Calculated properties

Compound & Symmetry & System & Functional & Remark & Result \\
\hline
O vacancy near the interface of a Hf0.5Zr0.5O2 and SiO2 bilayer on Si(001), Hf0.5Zr0.5O2 outermost & - & 0.1 Å into the amorphous Hf0.5Zr0.5O2 from interface 2, the first interface of SiO2 with Hf0.5Zr0.5O2, at a site bonded to 1 Si + 2 Zr & DFT-HSE06 & one site in one model; the defect moves or rebonds away from this site; includes a wider rearrangement of the stack; a lower state of another sort isn't counted; not converged with the cell's size; a lower structure may be missing; this method missed its lab check; includes rebonding & mass-weighted displacement ΔQ between the charge states (+2/0) 28.5 amu^½ Å \\
alpha-quartz SiO2 & P3_221 & N-Li pair (N_O–Li_i), spin-polarized, total moment 1 μB at charge state -1 and 0 μB at charge state -2, not the lowest-energy structure but a metastable one at charge state -2 & DD-r2SCAN & one charge is never the lowest (negative U); the pair isn't bound at some charges & mass-weighted displacement ΔQ between the charge states (-1/-2) 4.85 amu^½ Å; largest displacement of an atom between the charge states (-1/-2) 0.53 Å \\
O1 Zn1 & - & C at the O position (C_O), spin-polarized, total moment 0 μB at charge state +6 and 1 μB at charge state +5, not the lowest-energy structure but a metastable one at charge state +6 & DFT-r2SCAN & one charge is never the lowest (negative U); an unsure charge correction; one charge would lose its carrier to a band & mass-weighted displacement ΔQ between the charge states (+6/+5) 10.72 amu^½ Å; largest displacement of an atom between the charge states (+6/+5) 0.90 Å \\
Ga1 N1 & - & vacancy-F pair (Vac_Ga–F_i), M_tot = 1 μ_B at q = -1, M_tot = 0 μ_B at q = -2 & DFT-r2SCAN & the spin is unsure & mass-weighted displacement ΔQ between the charge states (-1/-2) 1.73 amu^½ Å; largest displacement of an atom between the charge states (-1/-2) 0.22 Å \\
O vacancy near the interface of SiO2 on Si3N4 (model 2) & - & 2-coordinated site (all Si) in amorphous SiO2, 5.4 Å away from interface 1 & DFT-HSE06 & one site in one model; its rebonding leaves an atom further out short of a bond; this method missed its lab check; includes rebonding & mass-weighted displacement ΔQ between the charge states (+2/0) 17.4 amu^½ Å \\
monoclinic ZrO2 & - & N at the O position (N_O), O sublattice position coordinated by 3 Zr atoms, mean separation 2.09 Å, total spin magnetization 0 μB (charge state +3), 1 μB (charge state +2), metastable state of the +3 defect & HISS & one charge is never the lowest (negative U); a lower electronic state was found & mass-weighted displacement ΔQ between the charge states (+3/+2) 2.48 amu^½ Å; largest displacement of an atom between the charge states (+3/+2) 0.27 Å \\
an O vacancy near the interface of amorphous HfO2 on monolayer MoS2 & - & 5.0 Å into the amorphous HfO2 from interface 2, at a site bonded to 3 Hf & HSE06+D3(BJ) & one site in one model; one charge is only metastable; the defect moves or rebonds away from this site; not converged with the cell's size; a lower structure may be missing; this method missed its lab check; includes rebonding & mass-weighted displacement ΔQ between the charge states (+2/0) 17.8 amu^½ Å \\
sapphire (Al2O3) & - & C-vacancy pair (C_O–Vac_O), spin-polarized, total moment 1 μB at charge state -1 and 0 μB at charge state -2, not the lowest-energy structure but a metastable one at charge state -1 & DFT-r2SCAN & - & mass-weighted displacement ΔQ between the charge states (-1/-2) 1.59 amu^½ Å; largest displacement of an atom between the charge states (-1/-2) 0.16 Å \\